## Mo2SiS6 in P-3m1, temperature: 300
Boltzmann equation in r²SCAN+rVV10 results
r2SCAN orientation-averaged lattice thermal conductivity κ_lat at room temperature (dispersion included for layered and chain crystals): 50.6 W/m·K
average phonon broadening relative to mode frequency at room temperature from the BTE with the r2SCAN functional: 0.40 %
coherence fraction κ_C/(κ_P + κ_C) at room temperature from r2SCAN BTE calculations: 0.00 %

## Al2Mg2S5 in P-3m1, temperature: 300
Boltzmann equation in r²SCAN+rVV10 results
r2SCAN orientation-averaged lattice thermal conductivity κ_lat at room temperature (dispersion included for layered and chain crystals): 10.7 W/m·K
lattice contribution to the thermal conductivity along the least conducting axis at room temperature, calculated by solving the BTE with the r²SCAN functional: 1.46 W/m·K
max-to-min anisotropy ratio of the phonon thermal conductivity at room temperature from r²SCAN BTE calculations: 10.53
average phonon broadening relative to mode frequency at room temperature from the BTE with the r2SCAN functional: 1.30 %
coherence fraction κ_C/(κ_P + κ_C) at room temperature from r2SCAN BTE calculations: 2.00 %

## 2H-tungsten disulfide, temperature: 300
Boltzmann equation in r²SCAN+rVV10 results
r2SCAN orientation-averaged lattice thermal conductivity κ_lat at room temperature (dispersion included for layered and chain crystals): 135.80 W/m·K
lattice contribution to the thermal conductivity along the least conducting axis at room temperature, calculated by solving the BTE with the r²SCAN functional: 3.90 W/m·K
max-to-min anisotropy ratio of the phonon thermal conductivity at room temperature from r²SCAN BTE calculations: 51.74
average phonon broadening relative to mode frequency at room temperature from the BTE with the r2SCAN functional: 0.13 %
coherence fraction κ_C/(κ_P + κ_C) at room temperature from r2SCAN BTE calculations: 0.02 %